First-principles data

At the transition-state theory on PBEsol with r²SCAN+rVV10's prefactor level, a single Rh adatom at a densely packed step edge of Ir(100) (remark: the same calculation in r2SCAN+rVV10 missed its lab check on barriers) shows a Γ$_{hop}$ per path on the terrace at 25 °C of 7.3e-06 s⁻¹, a Γ$_{hop}$ per path on the terrace at 100 °C of 0.025 s⁻¹, a Γ$_{hop}$ per path on the terrace at 250 °C of 270 s⁻¹ and a Γ$_{hop}$ per path on the terrace at 400 °C of 46000 s⁻¹.